Calculated properties

When a Zn_W center in CaWO4 [C2/c] (1 out of 4) is calculated with AK13, the net μ_spin per cell is 4 μ_B and the largest single-site spin moment (m_max) is 0.752 μ_B.
When a N_O center (site 3 of 4) in Li2CrO4 [R-3] (1 out of 24) is calculated with r²SCAN, the net μ_spin per cell is 1 μ_B and the largest single-site spin moment (m_max) is 0.583 μ_B.
We ran LDA on an Ag_Hg center in Mg3HgSe4 [Pmn21] (1 out of 4) (remark: doubtful: the moment doesn't fit the electron count, so bands are partly filled on this k-mesh) and found that its net μ_spin per cell is 0.591 μ_B and its largest single-site spin moment (m_max) is 0.109 μ_B.
When Cd substituting for Mg in EuMg2H6 [P4/mmm] (1 in 8) is calculated with PBEsol, the net μ_spin per cell is 27.96 μ_B and the largest single-site spin moment (m_max) is 6.649 μ_B.
We ran AM05 on an Ag_Ca center in monoclinic double perovskite Sr2CaMoO6 (1 out of 4) and found that its net μ_spin per cell is 0.959 μ_B and its largest single-site spin moment (m_max) is 0.359 μ_B.
When a N_O center (site 4 of 5) in LiC2H3O5 [P1] (1 out of 20) is calculated with r²SCAN, the net μ_spin per cell is 0.999 μ_B and the largest single-site spin moment (m_max) is 0.356 μ_B.
When Ti substituting for Ga in GaS [R-3m] (1 in 14) is calculated with r2SCAN+D3(BJ), the net μ_spin per cell is 1 μ_B and the largest single-site spin moment (m_max) is 0.782 μ_B.
We ran PBEsol on a neutral V_F center in AlSeO4F [P-1] (28-atom simulation cell) and found that its net μ_spin per cell is 1 μ_B.